According to rev-vdW-DF2//r2SCAN+rVV10, the reaction C4H11OSi* + H2 → SiMe3(OMe) + H* at a full inhibitor layer of methoxytrimethylsilane (bound by SiMe3(OMe) → SiC4H11O* + ½ H2; 2.5 per nm²) on bare ruthenium(0001) (A = 1.57 nm² per cell) (remark: r2SCAN+rVV10 missed its lab check on layers' densities and losses; a barrierless path may exist; a higher saddle may lie on the way; some of the layer's molecules broke further as it was packed) has an energy of the transition state with respect to the separated reactants of 0.23 eV and a largest barrier from a minimum on the path itself of 1.07 eV.